DFT results

(010) monoclinic Cu<sub>5</sub>Sb surface (#12), film thickness 3.7 Å / PBEsol / vacuum work function: 4.32 eV